Q: What does r²SCAN+rVV10 give for a surface Hf atom (bonded to 6 O, and to Cl of the adsorbate; 1.9 Å below the adsorbate-free surface's top heavy atom; one of 2 alike) beside reacted SiCl4 (split into Cl3Si (on Hf and O) and Cl (with no bond to the surface)) on hydroxylated monoclinic HfO2(-111) slab carrying 2.3 terminal OH groups, 2.3 bridging OH groups and 2.3 H2O molecules per square nanometer of surface (surface coverage 0.76 nm⁻²) (remark: other products may be lower)?
A: The minimum bond distance r_min(Hf–O) is 2.00 Å, the largest bond length d(Hf–O) is 2.32 Å and the Hf–Cl(ads) bond length is 2.67 Å.

Task: estimate the r²SCAN+rVV10 result for a polar tetragonal (P4mm) PbTiO3(001) slab between the (001) faces of two short-circuited copper electrodes (thickness 16 cation planes, terminations TiO2 (bottom) and PbO (top), fcc Cu strained to fit the film, abrupt monodomain, upward polarization reached by spontaneous reversal of an initially downward one, plane 1 at the bottom interface) (remark: not checked against measurements; the electrode is strained by up to 8.7%).
Answer: out-of-plane polar shift between the cation and anion sublattices at cation layer 7 0.29 Å, out-of-plane polar shift between the cation and anion sublattices at cation layer 8 0.39 Å, out-of-plane polar shift between the cation and anion sublattices at cation layer 9 0.29 Å, out-of-plane polar shift between the cation and anion sublattices at cation layer 10 0.39 Å, out-of-plane polar shift between the cation and anion sublattices at cation layer 11 0.29 Å and out-of-plane polar shift between the cation and anion sublattices at cation layer 12 0.39 Å

Q: What does RPBE on r²SCAN geometries give for Cr migration by the interstitial mechanism in Ti2AlC (space group P63/mmc) (remark: not checked against measurements)?
A: The activation energy for migration within the (001) plane is 0.23 eV, the upper bound on the barrier to 3D long-range migration, Em is 4.60 eV and the highest saddle-point energy along the Cr diffusion path relative to bulk Cr is 2.33 eV.

Task: estimate the r²SCAN on HSE06 geometries result for oxygen incorporated on the nitrogen sublattice adjacent to zinc incorporated on the aluminum sublattice (ON–ZnAl) in wurtzite aluminum nitride (space group P63mc) (charge +1, spin 1/2, about Cs symmetry, nucleus: Al with 4 N at 1.87 to 1.91 Å, 1.91 Å from the atom with the most spin) (remark: the isotropic part lacks core polarization).
Answer: ²⁷Al Fermi contact coupling A_iso -17.8 MHz and ²⁷Al anisotropic hyperfine constant b (A∥ = a + 2b) 0.99 MHz

Task: estimate the PBEsol result for a random distribution of Sb on the Al sublattice of copper dialuminide (space group I4/mcm) (c = 11.9/100 per lattice site, or 18% relative to Al sites only) (remark: not fully relaxed).
Answer: g(EF), electronic density of states per atom at the Fermi level 0.28 states/(eV atom)

Task: estimate the HSE06 result for mercury incorporated on the germanium sublattice (HgGe) in argutite (germania) (ground-state structure at each charge state q) (remark: the supercell may bias an open shell's anisotropy; it may have changed its form; not checked against measurements).
Answer: thermodynamic transition level ε(0/-1) relative to the valence band maximum under -2% biaxial strain in the (001) plane 1.810 eV

Q: What does LAK give for La substituting for Ti in a stack of a-HfO2 and a-SiO2 between TiN(001) electrodes, with 1.7 extra O per nm² (distance 0.6 Å to the electrode's outermost atomic plane, interface 1 with amorphous HfO2, bonds to 5 N + 1 O, 8.6×10¹³ cm⁻²) (remark: one site in one model; only its sign was checked against measurements)?
A: The ΔSBH for electrons (positive = increase in effective work function) is -0.09 eV.

Task: estimate the r2SCAN result for an O atom (bonded to 2 Ga and 1 Zn; 2.64 Å from the defect) at an O vacancy (charge +2; the missing O was bonded to 3 Ga and 1 Zn; nearest metals Ga at 2.1 Å, Ga at 2.3 Å, Ga at 2.3 Å, Zn at 2.4 Å and Ga at 3.0 Å) in amorphous 1:3:2 indium-gallium-zinc oxide (remark: such values missed their lab check; a learned potential made the glass).
Answer: ¹⁷O quadrupolar coupling constant C_Q 5.12 MHz and EFG tensor asymmetry 0.17

Task: estimate the r²SCAN-D4/SMD//B3LYP-D4 with 12 explicit outer waters result for the aqueous half-reaction [Ru(NH3)5(H2O)2]⁴⁺ + e⁻ ⇌ [Ru(NH3)5(H2O)]³⁺ + H2O (remark: the method's mean absolute error on like measurements is 0.30 V).
Answer: standard electrode potential vs SHE 1.59 V

Task: estimate the r²SCAN+rVV10 result for a regular Al-O bond near the interface of amorphous Al2O3 on SnO(001) (1.5 Å into the amorphous Al2O3 from interface 1, total charge 0, reaction: Al-O + H2 → Al-H + H-O) (remark: one path at one site in one model; not checked against measurements).
Answer: initial-state energy relative to the isolated neutral site and gas-phase H2 0.24 eV, energy of the transition state with respect to the neutral site plus free H2 0.66 eV and EFS − E(site⁰) − E(H2, gas) 0.12 eV

Q: What does BEEF-vdW on rev-vdW-DF2 geometries give for an ordered monolayer of the thiol C11H25NS (R-SH → RS* + ½ H2, R = 11-aminoundecyl) on bare (110) surface of RuAl (surface density 5.32 molecules per nm², 2 in each cell) (remark: this kind of calculation missed its lab check; r2SCAN+rVV10's magnetism here may be an artefact; such changes were mostly too negative)?
A: The ΔΦ is -0.64 eV.

Task: estimate the r2SCAN result for an O atom (bonded to 4 Zn; 3.57 Å from the defect) at interstitial H (charge +1; as a hydroxyl; nearest metals Zn at 2.4 Å, Zn at 2.5 Å, Zn at 2.6 Å, Zn at 2.6 Å and Ga at 2.8 Å) in amorphous ternary oxide containing gallium and zinc in a mole ratio of 1 to 5 (remark: such values missed their lab check; a learned potential made the glass).
Answer: ¹⁷O quadrupolar coupling constant C_Q -2.36 MHz and EFG tensor asymmetry 0.27